When Mn2Ru3Pt2Ni3 (P4/mmm) is calculated with DFT-PBEsol, the bulk modulus K is 190 GPa.